## amorphous HfO2 with 6.7 OH per nm², reaction O-H* + HfCp(NMe2)3 → O-Hf(C5H5)(NMe2)2* + HNMe2 (HfCp(NMe2)3 = (cyclopentadienyl)tris(dimethylamido)hafnium) at a full inhibitor layer of ethanol (bound by EtOH + OH* → C2H5O* + H2O; 5.9 per nm²), 1.19 nm² cell, gas at 10 Pa
transition-state theory on r2SCAN+rVV10 results
remark: not checked against measurements; a surface atom is drawn up, over an unknown barrier; an unconfirmed saddle; one patch of a glass that a learned potential made; with estimated vibrations
lg(r_net / s⁻¹) per site, competing pathways excluded, T = 150 °C: -27.3
lg(r_net / s⁻¹) per site, competing pathways excluded, T = 250 °C: -23.4
lg(r_net / s⁻¹) per site, competing pathways excluded, T = 350 °C: -20.8

## gas-phase reaction Te(OtBu)2 → Te(OtBu) + OtBu
a collision-limit estimate on r2SCAN-D4//PBE0-D3(BJ) results
remark: not checked against measurements
log10 of an upper bound on the high-pressure rate constant in s⁻¹ at 200 °C: -4.6
log10 of an upper bound on the high-pressure rate constant in s⁻¹ at 300 °C: -0.3
log10 of an upper bound on the high-pressure rate constant in s⁻¹ at 400 °C: 2.8

## clean Cu(111), reaction [CH3O3S]* + HfCp(NMe2)3 → NMe2* + [CH3O3S]Hf(C5H5)(NMe2)2* (HfCp(NMe2)3 = (cyclopentadienyl)tris(dimethylamido)hafnium) at a full inhibitor layer of methanesulfonic acid (bound by MeSO3H → CH3SO3* + ½ H2; 5.4 per nm²), less one molecule per cell,, cell footprint 1.48 nm², gas pressure set to 10 Pa
transition-state theory on rev-vdW-DF2//r2SCAN+rVV10 results
remark: not checked against measurements; an unconfirmed saddle; the reference layer relaxed to a lower form; with estimated vibrations
decadic logarithm of the rate coefficient in s⁻¹ for reaction out of the adsorbed state at 250 °C: -3.2

## α-GeTe (R3m), cobalt replacing germanium, each chemical potential set to the energy per atom of the pure element
rev-vdW-DF2 with HSE06 band edges results
remark: not checked against measurements
defect formation enthalpy with the Fermi energy at midgap: 0.80 eV
ground-state defect charge for E_F − E_V = E_g/2: -3 e

## InGaZnO4 (P2/m), Li on Zn's site, Ga and Zn ordered in rows, charge +1, spin 1, about C1 symmetry, nucleus: Zn with 4 O at 1.94 to 1.98 Å, 2.54 Å from the atom with the most spin
DD-PBE0 on HSE06 geometries results
remark: the isotropic part lacks core polarization
a_iso(⁶⁷Zn): -8.85 MHz
b(⁶⁷Zn) (hyperfine convention A∥ = a + 2b): 0.94 MHz

## the gas-phase dissociative ionization e⁻ + WBr2 → WBr⁺ + Br + 2 e⁻
B2GP-PLYP-D3(BJ)//ωB97X-D3(BJ) results
remark: not checked against measurements
minimum energy thermochemically required for the reaction at 0 K: 11.72 eV

## O-deficient orthorhombic Pca2_1 Hf0.5Zr0.5O2 with uncompensated vacancies on 3.12% of the O sites, single-domain (111) epitaxial film at +2% in-plane biaxial strain, single Hf16Zr16O62 SQS, 1 ∥ long axis, 3 ∥ polarization defined relative to the fluorite phase
DFT (PBEsol) results
remark: not checked against measurements
elastic constant C44: 79 GPa
elastic constant C55: 72 GPa
elastic constant C66: 112 GPa

## gaseous tetrakis(trifluorophosphine)platinum (Pt(PF3)4), Pt atom (bonded to 4 P), isolated molecular species
PBEsol ΔSCF on r2SCAN+rVV10 geometries results
remark: its lab check passed, but lacked some of these elements; its calibration, in a metal, may not carry over; less sure for a transition metal in a compound
Pt 4f7/2 ionization potential (IP, relative to vacuum, aligned to one experimental line): 80.27 eV

## dissociation of rearranged TaCl3Br2⁺ into TaCl3Br and Br⁺ in the gas phase
ωB97M-V//ωB97X-D3(BJ) results
remark: not checked against measurements
ΔE of dissociation at 0 K: 4.93 eV

## wet-chemical oxidation of SiGe by aqueous peracetic acid as modeled at the Ge-H bond of the Ge(GeH3)2(SiH3)-H cluster, 3 extra explicit waters, c(etchant) = 1 mol/L, oxidation in one step
ωB97M-V/SMD//B3LYP-D4 results
remark: this method missed its lab check; probably too high, as this functional overestimates saddles with a long O-O bond
Gibbs free energy of the transition state (Ge–O and H–O formation, Ge–H and O–O cleavage) relative to the separated reactants at 25 °C: 121.0 kJ mol⁻¹

## amorphous In-Ga-Zn oxide (In:Ga:Zn = 1:3:2), O atom (bonded to 1 Ga and 2 Zn; 3.70 Å from the defect) at an O vacancy holding one H (charge +1; as H on metal; the missing O was bonded to 2 Ga and 1 Zn; nearest metals Ga at 1.7 Å, Zn at 1.9 Å, Ga at 2.1 Å, Ga at 2.9 Å and In at 3.5 Å)
r2SCAN meta-GGA results
remark: such values missed their lab check; a learned potential made the glass
electric quadrupole coupling constant C_Q of the O-17 nucleus: 4.42 MHz
asymmetry parameter η of the electric field gradient tensor: 0.62

## Mg2Rh (I4/mmm), r2SCAN structure
r2SCAN + spin-orbit coupling + Boltzmann transport with a constant mean free path results
remark: the same calculation in r2SCAN missed its lab check
Hall carrier density at 295 K from the absolute value of the average Hall coefficient: 3.88 ×10²² cm⁻³
Hall mobility at 295 K normalized to a 1 nm mean free path: 1.22 cm² V⁻¹ s⁻¹

## molecule of O2 occupying an interstice in an amorphous oxide of In and Ga in the atomic ratio 1:1, at the edge of a void, where it stays an S = 1 O2 molecule at net charge 0, neither O attached to a metal, electron chemical potential at the CBM, O2 gas reservoir
DD-PBE0 results
remark: a learned potential made the glass; not checked against measurements, and a related check on crystals missed; without dispersion; one site in one model
defect formation energy, q = 0: 0.74 eV
defect formation energy, q = -1: 0.03 eV

## gaseous Co(C13H15)2 (C13H15 has SMILES CC(C)(C)[c-]1ccc2ccccc21), from the crystal with space group P21/c, 2 formula units per primitive cell
r2SCAN on an unrelaxed geometry taken from a crystal results
energy of the S = 3/2 state relative to the S = 1/2 state: 103 kJ/mol
energy of the S = 5/2 state relative to the S = 1/2 state: 404 kJ/mol

## amorphous 2:1:1 indium-gallium-zinc oxide, In atom (with a share of the trapped electrons; neighbours O at 2.10, 2.27 and 2.53 Å; nearest metal Zn at 2.60 Å; 3.08 Å from the defect) at interstitial H (charge -1; as a hydroxyl; nearest metals In at 2.6 Å, In at 2.6 Å, Ga at 2.6 Å, In at 3.0 Å and In at 3.1 Å)
HSE06 ΔSCF on r2SCAN geometries results
remark: not checked against measurements; a learned potential made the glass; it may ionize in a larger cell; metals trap two of the electrons, and in HSE06 such forms are almost never as stable as charge +1; includes a lasting rearrangement of the glass; without the cell's charged background, about 0.2 eV higher per unit of positive charge
core-electron binding energy shift ΔCEBE of In 3d from the In mean in the defect-free film: -0.59 eV

## Ce-substituted Pca2₁ HfO2, 6.25% of cation sites, (111) epitaxial film, biaxial strain of +1%, alloy modelled by one Hf30Ce2O64 SQS, spatially uniform switching by oxygen transit through the metal planes, via Pbcm
r2SCAN+rVV10 results
transition-state cell volume normalized per cation site: 33.39 Å³
calculated E_g (at the transition state): 2.32 eV